First-principles data

rock-salt magnesium monoxide, O_i center, charge 0 by r2SCAN => Bader charge of O (mean over 4 atoms 3.0 Å from the defect's centre) -1.67 e, Bader charge of O (mean over 3 atoms 3.7 Å from the defect's centre) -1.66 e
Ta2O5 (amorphous) contacted on both sides by TiN(001), O atom (bonded to 2 Ta at 1.93 to 2.17 Å and 1 Ti at 2.21 Å; 2.2 Å into the amorphous Ta2O5 from the electrode's outer plane) in a stack by r2SCAN (remark: one small model of the interface) => Bader charge of O (ground state) -1.29 e, gain of electrons on the atom with a core hole (in the bands within about 1 eV of the Fermi level) 0.00
hydroxylated α-Al2O3(0001), with 15.3 bridging OH per nm², O atom (in a molecule with no bond to the surface; bonded to H and C; accepting 2 H bonds from O, donating an H bond to O) of intact adsorbed EtOH, coverage 0.73 per nm² by r²SCAN on r²SCAN+rVV10 geometries => Bader charge of O (ground state) -1.24 e, Bader charge of O (with the core hole, counting its charge) -0.73 e, adsorbate's gain of Bader electrons with the core hole (which overstates the charge transfer) 0.13
monoclinic zirconium(IV) oxide, Va_O-H_i pair, charge -1, on the O site with 4 Zr at 2.15 to 2.27 Å, atom: O with 4 Zr at 2.12 to 2.29 Å, 2.3 Å from the defect by r2SCAN => Bader charge of O (ground state) -1.36 e, change in the Bader charge of O (from the perfect crystal) 0.00 e
bare AlN(10-10), O atom (in CHO2; bonded to C, and to Al of the surface; one of 2 alike) of reacted HCOOH (split into CHO2 (on Al) and H (on N)), coverage 1.08 per nm² by r²SCAN on r²SCAN+rVV10 geometries (remark: other products may be lower; less sure, as electrons probably drifted into a level that the hole pulls down) => Bader charge of O (with the core hole, counting its charge) -0.76 e, adsorbate's gain of Bader electrons with the core hole (which overstates the charge transfer) 0.24
rutile GeO2 (P42/mnm), vacancy of O, charge +2, atom: O with 3 Ge at 1.82 to 2.14 Å, 2.2 Å from the defect by r2SCAN => Bader charge of O (ground state) -1.25 e, change in the Bader charge of O (from the perfect crystal) 0.04 e
Si(100)-(2×1) with two F atoms per dimer, one at each end, O atom (bonded to Mo, and to Si of the surface) of intact adsorbed MoO2Cl2, coverage 0.85 per nm² by r²SCAN on r²SCAN+rVV10 geometries (remark: a bond of the surface opens) => Bader charge of O (ground state) -1.34 e
InGaZnO4 (P2/m), Sn on Ga's site next to interstitial F, Ga and Zn ordered in rows, charge 0, atom: O with 1 Ga at 1.91 Å, 2 Zn at 2.04 to 2.05 Å and 1 Sn at 2.14 Å, 2.1 Å from the defect by r2SCAN => Bader charge of O (ground state) -1.30 e, change in the Bader charge of O (from the perfect crystal) 0.00 e
molybdenum (Mo) (Im-3m, no. 229), O interstitial at the (112) coherent twin boundary by r2SCAN => Bader charge of O (on the lowest site in the fault) -1.29 e, distance from O to its nearest atom (on the lowest site in the fault) 2.025 Å, Bader charge of O (far from the fault) -1.28 e, distance from O to its nearest atom (far from the fault) 1.954 Å, relaxation volume (far from the fault) 8.5 Å³
dehydrated amorphous SiO2 with strained, exposed Si sites and 1.4 free OH/nm², surface O atom (bonded to 2 Si, and to Hf of the adsorbate; 2.4 Å below the adsorbate-free surface's top heavy atom) beside reacted Hf(OMe)4 (split into C3H9HfO3 (on O and Si) and CH3O (on Si)), coverage 0.69 per nm² by r²SCAN on r²SCAN+rVV10 geometries (remark: one small patch, and a learned potential made the glass; the surface is metastable, as it has a lower form; other products may be lower) => Bader charge of O (ground state) -1.61 e, Bader charge of O (with the core hole, counting its charge) -0.92 e
bare C54-TiSi2(001), O atom (bonded to C, and to Si and Ti of the surface) of intact adsorbed EtCOOH, coverage 0.64 per nm² by r²SCAN on r²SCAN+rVV10 geometries (remark: the thin slab distorts; the surface is metastable, as it has a lower form; a bond of the surface opens) => Bader charge of O (ground state) -1.37 e, Bader charge of O (with the core hole, counting its charge) -0.84 e, adsorbate's gain of Bader electrons with the core hole (which overstates the charge transfer) 0.43
amorphous HfO2 with 6.7 OH groups/nm², surface O atom (bonded to H and Hf, and to C of the adsorbate; donating an H bond to O; 0.4 Å below the adsorbate-free surface's top heavy atom) beside intact adsorbed butanal, coverage 0.84 per nm² by r²SCAN on r²SCAN+rVV10 geometries (remark: one small patch, and a learned potential made the glass; a bond of the surface opens) => Bader charge of O (ground state) -1.25 e, Bader charge of O (with the core hole, counting its charge) -0.77 e
pentatitanium trisilicide (Ti5Si3) (P63/mcm, no. 193), oxygen trapped by the titanium vacancy, the lowest of the inequivalent Ti sites, O next to 5 Ti by r2SCAN => Bader charge of O -1.37 e, Bader volume of O 11.6 Å³
wurtzite zinc monoxide (P63mc, no. 186), Cu_Zn-H_i pair, charge 0 by r2SCAN => Bader charge of O (one atom 1.9 Å from the defect's centre) -1.28 e, Bader charge of O (mean over 3 atoms 2.2 Å from the defect's centre) -1.24 e, Bader charge of Zn (one atom 3.0 Å from the defect's centre) 1.28 e, Bader charge of O (one atom 3.0 Å from the defect's centre) -1.27 e, Bader charge of Zn (mean over 2 atoms 3.1 Å from the defect's centre) 1.27 e, Bader charge of Zn (mean over 2 atoms 3.2 Å from the defect's centre) 1.28 e
Si-terminated bare CoSi2(111) surface (outermost trilayer Si-Co-Si), O atom (bonded to C, and to Si of the surface) of intact adsorbed HCOOH, coverage 0.91 per nm² by r²SCAN on r²SCAN+rVV10 geometries (remark: at best metastable, as a reacted form is lower) => Bader charge of O (ground state) -1.34 e, Bader charge of O (with the core hole, counting its charge) -0.83 e, adsorbate's gain of Bader electrons with the core hole (which overstates the charge transfer) 0.65
HfZrO4 (Pc), S on O's site, polar orthorhombic phase, Hf and Zr in alternate (001) planes, charge +2, on the O site with 2 Hf at 2.04 to 2.13 Å and 1 Zr at 2.17 Å by r2SCAN => Bader charge of O (one atom 1.7 Å from the defect's centre) -1.19 e, Bader charge of Hf (mean over 2 atoms 2.4 Å from the defect's centre) 2.55 e, Bader charge of Zr (one atom 2.5 Å from the defect's centre) 2.60 e, Bader charge of O (mean over 3 atoms 2.7 Å from the defect's centre) -1.33 e, Bader charge of O (mean over 2 atoms 2.8 Å from the defect's centre) -1.31 e, Bader charge of O (one atom 3.0 Å from the defect's centre) -1.34 e